First-principles data

According to r²SCAN, Sn6SSe3Te2 (C2/m) (-1.2% biaxial strain in the (001) plane) has a longest distance from Te to its first shell of neighbours of 3.149 Å and a strain normal to the (001) plane of 0.997 %.